LiBaAgS2 [P4/nmm] by DFT-HSE06 -> formation energy from the elements -1.4 eV atom⁻¹
monoclinic LiPd2GaO6 [C2/m] by DFT-r2SCAN -> formation energy from the elements -1.1 eV atom⁻¹
tetragonal Zr4IrBi2 [I4/mcm] by DFT-r2SCAN -> formation energy from the elements -0.6 eV atom⁻¹
hexagonal LiYBr2 [P63/mmc] by HSEsol -> formation energy from the elements -1.4 eV atom⁻¹
orthorhombic Rh3Sn [Pmmn] by DFT-PBE -> formation energy from the elements -0.2 eV atom⁻¹
rhombohedral Zn2GaHf2N5 [R3m] by DFT-r2SCAN -> formation energy from the elements -1.1 eV atom⁻¹
monoclinic CsNbOBr4 [C2] by r²SCAN+rVV10 -> formation energy from the elements -1.7 eV atom⁻¹
hexagonal UHf2B6 [P6/mmm] by DFT-PBE -> formation energy from the elements -0.9 eV atom⁻¹
orthorhombic CsHg2AlS4 [C2221] by DFT-r2SCAN -> formation energy from the elements -0.8 eV atom⁻¹
orthorhombic CuBeBSe3 [C222], ISPIN = 1 by DFT-HSE06 -> formation energy from the elements -0.4 eV atom⁻¹
Li4MgS3 [P-43m] by r²SCAN+rVV10 -> formation energy from the elements -1.1 eV atom⁻¹
orthorhombic Ba2ThO4 [Cmce] by DFT-r2SCAN -> formation energy from the elements -3.4 eV atom⁻¹
Sr2ZnO2Cl2 [I4/mmm] by DFT-HSE06 -> formation energy from the elements -2.4 eV atom⁻¹
CoO2 [Pa-3] by r²SCAN+U -> formation energy from the elements -0.8 eV atom⁻¹
Cs4Tl3Ni2F11 [I4/mmm] by r²SCAN+U -> formation energy from the elements -2.4 eV atom⁻¹
orthorhombic Ca3Rh2Be2Si4 [Immm] by DFT-r2SCAN -> formation energy from the elements -0.7 eV atom⁻¹
tetragonal LiCu2P2 [I4/mmm] by DFT-r2SCAN -> formation energy from the elements -0.4 eV atom⁻¹
tetragonal Mn2BeAs2 [P42/nmc] by r²SCAN+rVV10 -> formation energy from the elements -0.3 eV atom⁻¹
Y2SeS [R-3m] by DFT-PBE -> formation energy from the elements -1.9 eV atom⁻¹
orthorhombic CaMg9O10 [Cmmm] by DFT-r2SCAN -> formation energy from the elements -2.9 eV atom⁻¹
monoclinic Ca2BN2I [C2/m] by DFT-r2SCAN -> formation energy from the elements -1.5 eV atom⁻¹
rammelsbergite (NiAs2) [Pnnm] by DFT-PBE -> formation energy from the elements -0.3 eV atom⁻¹
cubic La3Ti4O12 [Im-3] by DFT-PBE -> formation energy from the elements -3.2 eV atom⁻¹
orthorhombic WRePt2 [Cmcm] by DFT-r2SCAN -> formation energy from the elements -0.2 eV atom⁻¹
Rb3PdF5 [P4/mbm] by r²SCAN+rVV10 -> formation energy from the elements -2.5 eV atom⁻¹
CsVCl3 [P63/mmc] by r²SCAN+U+rVV10 -> formation energy from the elements -2.0 eV atom⁻¹
hexagonal Cs2GeF6 [P63mc] by DFT-PBE -> formation energy from the elements -2.8 eV atom⁻¹
triclinic CrReO4F2 [P1] by r²SCAN+U -> formation energy from the elements -2.2 eV atom⁻¹
Ti5MoCu2 [P4mm] by r²SCAN+rVV10 -> formation energy from the elements -0.1 eV atom⁻¹
tetragonal FeIBrF [P42mc] by r²SCAN+rVV10 -> formation energy from the elements -1.2 eV atom⁻¹
monoclinic Li2PtO3 [C2/m] by r²SCAN+rVV10 -> formation energy from the elements -1.5 eV atom⁻¹
orthorhombic LiFe3Cr2O8 [Imm2] by r²SCAN+U -> formation energy from the elements -2.0 eV atom⁻¹